DFT results

We ran GAM on ScCo<sub>3</sub>C (Pm-3m) and found that its average DOS within approximately ±0.2 eV of the Fermi level is 0.484 states/eV per atom.

When Zr<sub>4</sub>GeSi (I422) (-4.5% (100) biaxial strain) is calculated with DFT-HSE06, the average DOS within approximately ±0.2 eV of the Fermi level is 0.331 states/eV per atom, the strain energy E<sub>s</sub> is 74.34 meV/atom and the average in-plane normal stress (+ tensile, − compressive) is -14.57 GPa.

When TaTiN2 (Cmc21) is calculated with r²SCAN+SOC, the average DOS within approximately ±0.2 eV of the Fermi level is 0.613 states/eV per atom.

We ran r²SCAN+SOC on Mg<sub>6</sub>SnAl (P4/mmm) (remark: doubtful: the k-mesh, or the interpolation on it, may be too coarse) and found that its average DOS within approximately ±0.2 eV of the Fermi level is 0.395 states/eV per atom.

We ran r²SCAN+SOC on TiVW<sub>2</sub>N<sub>2</sub> (Imm2) and found that its average DOS within approximately ±0.2 eV of the Fermi level is 0.454 states/eV per atom.

We ran LAK on Co<sub>2</sub>HfSi<sub>2</sub> (I4/mmm) (+3.6% shear deformation between [100] and [001]) and found that its average DOS within approximately ±0.2 eV of the Fermi level is 0.387 states/eV per atom.

We ran DFT-r2SCAN on Hf<sub>2</sub>Mo<sub>2</sub>C<sub>3</sub>N (Pmmm) and found that its average DOS within approximately ±0.2 eV of the Fermi level is 0.486 states/eV per atom.

When TiCoPtGa (I-4m2) (at 4 GPa) is calculated with DFT-PBEsol, the average DOS within approximately ±0.2 eV of the Fermi level is 0.435 states/eV per atom and the average Fermi velocity is 2.214 10⁵ m/s.

We ran DFT-PBEsol on Co2Al2Ge (P-3m1) and found that its average DOS within approximately ±0.2 eV of the Fermi level is 0.626 states/eV per atom, its modulus of rigidity (Hill average) is 94.59 GPa, its polycrystalline Young's modulus (Hill) is 237.8 GPa, its elastic constant C<sub>11</sub> is 287.2 GPa, its elastic constant C<sub>12</sub> is 123.8 GPa and its elastic constant C<sub>13</sub> is 85.98 GPa.

We ran DFT-PBEsol on Cd2ZnSeTe2 (C222) and found that its average DOS within approximately ±0.2 eV of the Fermi level is 0.017 states/eV per atom.

We ran WC on CrMoIr<sub>8</sub> (P4/m) and found that its average DOS within approximately ±0.2 eV of the Fermi level is 0.917 states/eV per atom, its spin polarisation near the Fermi level is 8.16 % and its highest spin moment of any atom is 1.483 μB.

When Sr<sub>5</sub>Mg (P-6m2) is calculated with DFT-HSE06, the average DOS within approximately ±0.2 eV of the Fermi level is 1.115 states/eV per atom.

We ran vdW-DF-cx on BaCu<sub>3</sub> (R-3m) and found that its average DOS within approximately ±0.2 eV of the Fermi level is 0.454 states/eV per atom.

When CsN2 (I4/mmm) is calculated with DFT-r2SCAN, the average DOS within approximately ±0.2 eV of the Fermi level is 0.654 states/eV per atom, the average Fermi velocity is 3.792 10⁵ m/s, the orientationally averaged unscreened plasma frequency is 3.363 eV, the Drude ħω_p (ab-plane component) is 2.905 eV, the unscreened plasma frequency along c is 4.128 eV and the mean ρ<sub>0</sub> × λ over crystal directions is 18.95 10⁻¹⁶ Ω m².

We ran DFT-r2SCAN on CaCu<sub>2</sub>As<sub>2</sub> (I4/mmm) and found that its average DOS within approximately ±0.2 eV of the Fermi level is 0.339 states/eV per atom, its orientationally averaged unscreened plasma frequency is 3.980 eV, its Drude ħω_p (ab-plane component) is 4.068 eV, its unscreened plasma frequency along c is 3.797 eV, its mean ρ<sub>0</sub> × λ over crystal directions is 18.53 10⁻¹⁶ Ω m² and its basal-plane resistivity scaling figure of merit (ρ<sub>0λ</sub>) is 18.26 10⁻¹⁶ Ω m².

When MgPdTe (F-43m) is calculated with MS2, the average DOS within approximately ±0.2 eV of the Fermi level is 0.082 states/eV per atom.